hexagonal CSSc₂ [P6₃/mmc] by DFT-HSE06 -> formation enthalpy -1.5 eV/atom